| crystal | space group | case | functional | remark | result |
|---|---|---|---|---|---|
| clean Si(001)-2×1, with its top two layers of Ge | - | band of the wag of AsH2 bonded to Ge (one mode per cell) at the reacting site after the step AsH3(g) → AsH2* + H* (at the two atoms of one dimer (bare Ge and bare Ge)), slab model with a cell area of 2.4 nm² | PBEsol | not checked against measurements; the product may have lower forms; rough, from few k-points | absolute IR intensity A per cell (E ∥ surface, both directions summed) 120 km/mol |
| CO adsorbed on Si-terminated ZrSi2(021) (axes c < a < b) | - | - | optB88-vdW//rev-vdW-DF2 | the same calculation in rev-vdW-DF2 missed its lab check on binding energies | ΔG<sub>ads</sub> (harmonic approximation, 200 °C, 10 Pa) 0.02 eV; ΔG<sub>ads</sub> (harmonic approximation, 300 °C, 10 Pa) 0.25 eV; ΔG<sub>ads</sub> (harmonic approximation, 400 °C, 10 Pa) 0.47 eV |
| shorted capacitor of tetragonal (P4mm) BaTiO3 (001) between Ru(0001) electrodes | - | 11 cation planes thick, ending in TiO2, hcp Ru strained to fit the film, abrupt single-domain model | RPBE on r²SCAN+rVV10 geometries | the same calculation in HSE06 missed its lab check; carriers spilled into the film in r2SCAN+rVV10, so barriers and fields reflect a pinned band edge, not the interface | φ<sub>Bn</sub> at the interface where P points from the electrode into the film 0.01 eV; φ<sub>Bn</sub> at the interface where P points from the film into the electrode -0.27 eV; depth of the valence-band maximum below the electrode Fermi level (P away from the interface) 1.87 eV; Φ<sub>p</sub> (P pointing toward the interface) 2.15 eV |
| germanium | - | Si<sub>Ge</sub>-Si<sub>Ge</sub>, at the measured lattice, charge 0, atom: Si with 1 Si at 2.37 Å and 3 Ge at 2.41 Å, part of the defect | HSE06 ΔSCF on r²SCAN geometries | such values missed their lab check; one k-point can split like atoms by about 0.3 eV; the frozen core may make Si's shifts 10 to 20% too large | Si 2p XPS chemical shift vs. Si on the Ge site (q = 0) -0.01 eV |
| clean Ta(110) surface | - | surface Ta atom (bonded to 10 Ta, and to 2 F of the adsorbate; 0.1 Å above the adsorbate-free surface's top heavy atom) beside reacted XeF2 (split into Xe (with no bond to the surface) and 2 × F (on Ta)), surface coverage 0.81 nm⁻² | r²SCAN+rVV10 | other products may be lower | d<sub>min</sub>(Ta–Ta) 2.79 Å; largest bond length d(Ta–Ta) 3.33 Å; shortest Ta–F bond length to the adsorbate 2.19 Å; distance from Ta to its farthest bonded F neighbour in the adsorbate 2.22 Å |
| beta-silicon nitride | P6<sub>3</sub>/m, hexagonal | Si-site vanadium, charge -2, spin 3/2, about Cs symmetry, nucleus: N with 2 Si at 1.63 to 1.65 Å and 1 V at 1.98 Å, 1.98 Å from the atom with the most spin, mean of 2 alike | HSE06 | - | ¹⁴N HFC principal value A<sub>ii</sub> (lowest in magnitude) -2.63 MHz; nitrogen-14 hyperfine interaction tensor eigenvalue with the middle absolute value -3.24 MHz; ¹⁴N HFC tensor principal value of greatest magnitude -3.76 MHz; core contribution to A<sub>iso</sub>(¹⁴N) 0.01 MHz |
| non-crystalline In-Ga oxide of metal composition In:Ga = 1:5 | - | metal atom (of those within 4 Å) whose 1s level changes most at an O vacancy (charge +2) | r2SCAN | such values missed their lab check; a learned potential made the glass; some sites include a lasting rearrangement of the glass | mean absolute ⁷¹Ga quadrupolar coupling constant C_Q over 32 sites where that atom is Ga 24.8 MHz; smallest magnitude of the ⁷¹Ga quadrupole coupling constant C_Q over 32 sites where the metal is Ga 10.5 MHz; largest magnitude of the ⁷¹Ga quadrupole coupling constant C_Q over 32 sites where the metal is Ga 47.3 MHz; 1σ spread of the ⁷¹Ga NQCC (C_Q, absolute value) across 32 Ga-occupied sites 8.1 MHz; average absolute ⁷¹Ga C_Q of the 28 Ga sites with 4 O bonds 25.4 MHz; average absolute ⁷¹Ga C_Q of the 4 Ga sites with 5 O bonds 20.8 MHz |
| reaction Ni(CH2CHCH2)Cp(g) + 2 SiH4(g) → NiSi2(s) + CpH(g) + 3/2 C2H2(g) + 9/2 H2(g) | - | - | RPBE//rev-vdW-DF2 | this method missed its lab check, putting depositions too far uphill | electronic energy of reaction 1.72 eV; free energy change of the reaction at 200 °C, 1 bar of each gas -0.99 eV; free energy change of the reaction at 300 °C, 1 bar of each gas -1.49 eV; free energy change of the reaction at 400 °C, 1 bar of each gas -1.99 eV |
| rhombohedral perovskite lanthanum aluminate | - | Sb<sub>Al</sub> center, N↑ − N↓ equivalent to 0 μB at q = +2 and 1 μB at q = +1 | HSE06 | one charge is never the lowest (negative U) | generalized coordinate change ΔQ, charge states +2/+1 1.60 amu^½ Å; max. atomic displacement, +2/+1 0.11 Å |
| tetragonal rutile tin dioxide | - | Y<sub>Sn</sub> center, defect charge of -1 | r²SCAN + T-matrix | not checked against measurements; the defect's scattering is probably a little low; a charged defect's resonance can depend on the cell's size | lowest resonance frequency of phonon scattering from scattering phase shifts, sharp and broad resonances alike 2.6 THz |
| product complex of the gas-phase protolysis Co(Me-amd)2 + HCOOH → Co(Me-amd)(HCOO) + HMe-amd | - | quartet; HMe-amd: N,N'-dimethylacetamidine, Me-amd: N,N'-dimethylacetamidinate | ωB97X-D3(BJ) | - | Co-N bond length (bond that breaks during the reaction) 2.03 Å; Mayer bond order of the reaction's scissile Co–N bond 0.47; H-O bond length (bond that breaks during the reaction) 1.78 Å; Mayer bond order of the reaction's scissile H–O bond 0.10; r_Co–O (bond formed during the reaction) 1.99 Å; Mayer bond index of the Co-O bond that the reaction creates 0.61 |
| an O vacancy holding one H in amorphous In-W oxide (In:W = 14:1) | - | mean over sites | HSE06 | a learned potential made the glass; not checked against measurements; leaves out levels buried in the valence band, so may be too shallow; some of its traps are shallow in r2SCAN, and may ionise in a larger cell | ε<sub>def</sub> − E<sub>CBM</sub> (occupied Kohn-Sham level), q = -1 -0.56 eV |